DFT results

At the hybrid DFT (HSE06) level, monoclinic SrCuF5 [C2/c, No. 15] shows a calculated least direct gap of 3.54 eV.